Computed values

1. AlMg3Sr2 in R-3m, No. 166: r²SCAN plasma energy 4.29 eV, RMS Fermi velocity 5.56 ×10⁵ m/s, resistivity–mean free path product (ρλ) 15.8 ×10⁻¹⁶ Ω m², lowest free-carrier plasma energy 4.02 eV, plasma frequency along the direction where it is highest 4.78 eV, resistivity × MFP along the best axis 13.6 ×10⁻¹⁶ Ω m²
2. FeRh3V2 in Cmmm, No. 65: r²SCAN shear modulus 112 GPa, Young's modulus of elasticity 287 GPa, Poisson's ratio ν 0.28, theoretical density 9.67 g cm⁻³, hydrostatic bulk modulus 218 GPa, universal elastic anisotropy (A_U) 0.75
3. B2O6PuYb in R-3, No. 148: HSE06 calculated smallest direct gap 1.40 eV
4. C2H8N4O6Zn in P-1: r²SCAN+rVV10 electron effective mass at 5° from [101] 5.4 mₑ, electron effective mass at 25° from [110] 36 mₑ
5. CPtV2 in P6_3/mmc, No. 194: r²SCAN E_f -0.64 eV atom⁻¹
6. Mg7SrZn5 in Imm2, No. 44: r²SCAN electric field gradient V_zz at Sr -1.20 ×10²¹ V/m², strontium electric field gradient (EFG) asymmetry parameter 0.23, absolute value of eQV_zz/h at the strontium nucleus 8.85 MHz, highest pure quadrupole resonance frequency of strontium 1.47 MHz
7. Al2CuGaHf3Rh2 in Amm2, No. 38: r²SCAN C11 206 GPa, C12 132 GPa, C13 129 GPa, C22 261 GPa, C23 100 GPa, C33 261 GPa
8. Cs2HfO12U3 in R-3m, No. 166: r²SCAN shifted to the HSE06 gap with spin–orbit coupling refractive index at 589 nm (E ⊥ c) 2.02, refractive index for 589 nm light polarised parallel to the c-axis 2.01